{"formula": "rhombohedral AuBa2N (11-20) surface", "sg": "No. 166", "case": "6.0 Å slab", "xc": "HSE12s+SOC", "remark": "doubtful: it includes the strain energy of another functional's geometry", "surface energy [J/m2]": 0.48}